DFT results

Within hybrid DFT (HSE06), SbCu in P63/mmc (remark: doubtful: it includes the strain energy of another functional's geometry) is found to have a ΔHf of 0.01 eV/atom.

BaTiF6 in R-3m was studied in AM05, where its theoretical lowest direct band-gap energy E_dir equals 4.585 eV.

Within DFT (PBEsol), Ga4AlSb3As2 in Imm2 is found to have a GH of 34.00 GPa, a Young's modulus (Voigt–Reuss–Hill average) of 85.07 GPa, a Poisson's ratio (Voigt–Reuss–Hill average) of 0.251, a calculated Vickers hardness (empirical relation) of 5.134 GPa, a polycrystalline longitudinal elastic wave velocity vl of 4.436 km s⁻¹ and a transverse wave speed cT in a polycrystalline solid of 2.557 km s⁻¹.

Hf3STe5 in P3m1 was studied in DFT-LDA, where its average volume per atom equals 26.3 Å3/atom.